SrCaYRuO6 (Pc) by r²SCAN shifted to the HSE06 gap → n (λ = 589 nm, E nearly ⊥ bc) 2.32, refractive index at 589 nm at 3° to the c axis 2.35, refractive index nb at 589 nm 2.36
CsCu2SnCl8 (P-1) by r²SCAN+rVV10 shifted to the HSE06 gap → refractive index at 589 nm at 31° to the c axis 1.81, refractive index at 589 nm for light polarized at 35° to b 1.87, principal refractive index at 589 nm (28° from a) 2.12
monoclinic Tl2BiP2S7 (C2/c, No. 15) by r²SCAN shifted to the HSE06 gap + spin-orbit coupling → refractive index at 589 nm at 49° to the c axis 2.85, refractive index nb at 589 nm 3.03, principal refractive index at 589 nm (18° from a) 3.18
triclinic zinc iron molybdenum oxide (Zn3Fe4Mo6O24) (P-1, No. 2) by r²SCAN+U shifted to the HSE06 gap → refractive index at 589 nm at 40° to the c axis 2.30, principal refractive index at 589 nm (37° from a) 2.50, refractive index at 589 nm for light polarized at 37° to b 2.52
monoclinic Na2UGeSe4 (P2/m, No. 10) by r²SCAN+rVV10 shifted to the HSE06 gap → refractive index approximately perpendicular to (001) at a wavelength of 589 nm 2.65, principal refractive index at 589 nm (4° from a) 3.05, refractive index nb at 589 nm 3.25
orthorhombic Sr2ZnAsP (Cmc21, No. 36) by r²SCAN+rVV10 shifted to the HSE06 gap → n (E ∥ a, λ = 589 nm) 3.50, refractive index nb at 589 nm 3.40, refractive index nc at 589 nm 3.48
K3LaU2Se6 (C2/m) by r²SCAN+rVV10 shifted to the HSE06 gap → principal refractive index at 589 nm (43° from a) 1.92, refractive index at 589 nm for light polarized at 43° to b 2.19, refractive index approximately perpendicular to (001) at a wavelength of 589 nm 2.22
triclinic BaBS3 (P1, No. 1) by r²SCAN+rVV10 shifted to the HSE06 gap → refractive index at 589 nm at 19° to the c axis 2.08, principal refractive index at 589 nm (55° from a) 2.32, refractive index at 589 nm for light polarized at 18° to b 2.36
tetragonal Cs2TiI5Br (I4mm, No. 107) by r²SCAN+rVV10 shifted to the HSE06 gap → refractive index perpendicular to the c axis at 589 nm 3.12, refractive index nc at 589 nm 2.61
rhombohedral barium uranium sulfide (Ba4US6) (R-3c, No. 167) by r²SCAN+rVV10 shifted to the HSE06 gap → refractive index perpendicular to the c axis at 589 nm 2.21, refractive index nc at 589 nm 2.26
tetragonal BaCuCm2O5 (P4/mbm, No. 127) by r²SCAN shifted to the HSE06 gap → refractive index perpendicular to the c axis at 589 nm 2.22, refractive index nc at 589 nm 2.26
triclinic cesium copper sulfide (CsCuS4) (P-1, No. 2) by r²SCAN+rVV10 shifted to the HSE06 gap → refractive index at 589 nm for light polarized at 35° to b 2.11, refractive index at 589 nm at 32° to the c axis 2.54, principal refractive index at 589 nm (19° from a) 2.68
Li4CuCo5O12 (C2/m) by r²SCAN+U shifted to the HSE06 gap → refractive index at 589 nm at 7° to the c axis 2.14, n (λ = 589 nm, E nearly ⊥ bc) 2.57, refractive index nb at 589 nm 3.09
orthorhombic lithium calcium niobium oxide (Li2CaNb2O7) (Imm2, No. 44) by r²SCAN shifted to the HSE06 gap → n (E ∥ a, λ = 589 nm) 2.12, refractive index nb at 589 nm 2.15, refractive index nc at 589 nm 2.08
orthorhombic GaSF (Pnnm, No. 58) by r²SCAN+rVV10 shifted to the HSE06 gap → n (E ∥ a, λ = 589 nm) 2.09, refractive index nb at 589 nm 1.98, refractive index nc at 589 nm 2.22
triclinic C22H22N2O6 (P-1, No. 2) by r²SCAN+rVV10 shifted to the HSE06 gap → refractive index at 589 nm for light polarized at 45° to b 1.58, refractive index at 589 nm at 25° to the c axis 1.82, refractive index at 589 nm for light polarized at 46° to b 1.85
monoclinic C17H19ClN2S (Pc, No. 7) by r²SCAN+rVV10 shifted to the HSE06 gap → refractive index nb at 589 nm 1.72, principal refractive index at 589 nm (3° from a) 1.80, refractive index approximately perpendicular to (001) at a wavelength of 589 nm 1.89
monoclinic cadmium aluminum oxide (CdAl4O7) (C2/c, No. 15) by r²SCAN shifted to the HSE06 gap → principal refractive index at 589 nm (17° from a) 1.65, refractive index nb at 589 nm 1.66, refractive index at 589 nm at 32° to the c axis 1.68
C17H17ClN2O (P-1) by r²SCAN+rVV10 shifted to the HSE06 gap → refractive index at 589 nm for light polarized at 29° to b 1.64, principal refractive index at 589 nm (33° from a) 1.82, refractive index at 589 nm at 22° to the c axis 2.00
rhombohedral Co2MnFe3(PO4)6 (R3, No. 146) by r²SCAN+U shifted to the HSE06 gap → refractive index perpendicular to the c axis at 589 nm 2.04, refractive index nc at 589 nm 1.82
SeOF2 (Pca21) by r²SCAN+rVV10 shifted to the HSE06 gap → n (E ∥ a, λ = 589 nm) 1.73, refractive index nb at 589 nm 1.71, refractive index nc at 589 nm 1.70
triclinic C17H15BrN2O3 (P-1, No. 2) by r²SCAN+rVV10 shifted to the HSE06 gap → principal refractive index at 589 nm (12° from a) 1.65, refractive index at 589 nm at 23° to the c axis 1.83, principal refractive index at 589 nm approximately along b* 1.90
monoclinic Cs2VCl4F2 (C2/m, No. 12) by r²SCAN+U+rVV10 shifted to the HSE06 gap → n (λ = 589 nm, E nearly ⊥ bc) 1.69, refractive index nb at 589 nm 1.78, refractive index at 589 nm at 5° to the c axis 1.78
orthorhombic VI2Br (Amm2, No. 38) by r²SCAN+U+rVV10 shifted to the HSE06 gap → n (E ∥ a, λ = 589 nm) 3.11, refractive index nb at 589 nm 1.95, refractive index nc at 589 nm 2.63